DFT results

With hybrid DFT (HSE06), we obtain for a neutral Zn antisite on the Sc site (Zn_{Sc}) in RhZnScO4 (#74) (periodic cell with 28 atoms) a calculated largest E_g near the Fermi energy of 2.408 eV and a calculated energy of the lowest unoccupied state relative to the highest occupied state of 0.000 eV. Calculations on a neutral Ni antisite on the Pt site (Ni_{Pt}) in Pt3NiCaO8 (#166) (periodic cell with 26 atoms) with DFT (r2SCAN) (remark: doubtful) yield a calculated largest E_g near the Fermi energy of 0.558 eV.